NaGe2N3 [Cc, no. 9]; r²SCAN; formation energy -0.22 eV per atom
ZrRe53 [P-6m2, no. 187]; PBEsol; mass per unit volume 20.88 g/cc; electronic density of states at the Fermi level N(EF) 0.81 per eV per atom
Mg4TeSe2S [P-4m2, no. 115]; r2SCAN+rVV10; magnetic moment per atom 0.00 μB/atom
Tl3SbTeS2 [Cm, no. 8]; HSE06+D3; computed band gap 0.58 eV
Pt2TeSeS2 [Pmc21, no. 26]; r2SCAN+D4; mean atomic volume 21.7 Å³ per atom
CuNbF6 [R-3, no. 148]; r²SCAN; mean atomic volume 13.7 Å³ per atom
MgGa2Se4 [I-4], (100) surface; HSE06, with the vacuum from r2SCAN+rVV10; ionisation energy (IE) of the most stable crystal face calculated with HSE06 7.28 eV; electron affinity (EA) from the HSE06 hybrid functional 4.31 eV
alpha-SrUO4; r2SCAN+rVV10; magnetic moment per atom 0.00 μB/atom